According to PBEsol on rescaled r2SCAN geometries, cleavage through a sheet of interstitial O in the (10-10) plane of TaN [P-6m2] (WC-type structure, 2.95 O per nm² or 1 per 4 primitive cells of the plane, neutral cell, cut between atomic planes 1.70 Å apart, with N outermost on one side and Ta on the other) (remark: not checked against measurements; may be of another magnetic state; the clean faces are a reconstruction, which may need heat to form) has a change in the relaxed work of separation per O atom (its segregation energy from the crystal to the new surface, negative if it embrittles) of -2.20 eV, a relative change in the relaxed work of separation (from the pure crystal's) of -24.9 % and a relaxed work of separation (both faces together) of 3.15 J/m².

According to HSE06-D3//r2SCAN+rVV10, dicobalt hexacarbonyl tert-butylacetylene adsorbed on bare rutile SnO2(110) (molecular adsorption, coverage 0.78 nm⁻²) (remark: not checked against measurements; depends on the slab's thickness) has an adsorption energy (negative if bound) of -1.56 eV.

According to detailed balance with unit sticking on optB88-vdW//rev-vdW-DF2, cyclo[CH(CH3)CH2CH2CH2CH2] adsorbed on Al-terminated D023-ZrAl3(110) (remark: the same calculation in rev-vdW-DF2 missed its lab check on binding energies) has a log10 of the desorption rate constant in s⁻¹ (200 °C) of 10.3, a log10 of the desorption rate constant in s⁻¹ (300 °C) of 11.2 and a log10 of the desorption rate constant in s⁻¹ (400 °C) of 11.8.

At the RPBE//rev-vdW-DF2 level, the reaction WOCl₄* → WOCl₃* + Cl* on Si-terminated tetragonal WSi₂(112) precovered with 4.8 CH₃ per nm² (supercell area of 1.24 nm²) (remark: the surface itself rearranges; the layer rearranges into a higher form than its reference, and a lower one may exist; DFT didn't follow the whole path) shows an energy of the transition state relative to the gas-phase reactant of 2.80 eV.

At the rev-vdW-DF2 level, an ordered monolayer of the phosphonic acid C18H39O3P (R-PO(OH)2 → RPO3H* + ½ H2, R = octadecyl) on bare Cu(110) substrate (grafting density 4.46 molecules/nm², 2 per simulation cell) (remark: not checked against measurements; a thicker slab binds a little more weakly) shows a reaction energy per molecule (from the uncoated surface and the gas, negative if favourable) of -3.43 eV and a reaction energy per area (from the uncoated surface and the gas, negative if favourable) of -15.3 eV/nm².

According to r2SCAN + transition-state theory with a kT/h prefactor, a threefold-coordinated Ge atom with one dangling bond and three Ge neighbours, near the interface between GeO₂ and Ge(001) (1.5 Å into the Ge from interface 2, total charge -1, reaction: Ge-H + H in a bond of the channel → bare Ge + H2) (remark: one path at one site in one model; the bonds that change differ from those named; may include a change elsewhere in the stack; an end point may not be fully relaxed; the products have a lower arrangement; not checked against measurements) has a log10 of the zero-point-corrected reverse rate per second (at 125 °C) of -3.0 and a log10 of the zero-point-corrected reverse rate per second (at 400 °C) of 3.7.

According to HSE06-D3//r2SCAN+rVV10, SiMe4 adsorbed on fluorinated anatase TiO2(101), with 5.2 terminal F and 5.2 bridging F per nm² (coverage 0.86 per nm², intact) (remark: not checked against measurements) has an adsorption energy (negative if bound) of -0.45 eV.

According to DFT (r2SCAN), an In atom (bonded to 6 O; 3.75 Å from the defect) at interstitial H (charge -1; as H on metal; nearest metals In at 1.8 Å, In at 2.2 Å, Ga at 3.0 Å, Zn at 3.6 Å and In at 3.7 Å) in amorphous indium gallium zinc oxide with an atomic ratio of In:Ga:Zn = 3:2:1 (remark: not checked against measurements; a learned potential made the glass; usually not the lowest form at this charge; includes a lasting rearrangement of the glass; without the cell's charged background, about 0.2 eV higher per unit of positive charge; with the core hole its sign may differ) has an initial-state In 1s binding-energy shift (relative to its element's mean in the defect-free film) of -0.82 eV and an initial-state In 1s binding-energy shift (relative to the same atom without the defect) of -0.36 eV.